tetragonal NpRh2Ge2 in I4/mmm, No. 139, biaxially strained by +1.5% in the (110) plane by PBEsol → volume per atom 17.5 Å³ per atom
monoclinic C18H10O2 in P21/c, No. 14 by r2SCAN+D3(BJ) → volume per atom 9.8 Å³ per atom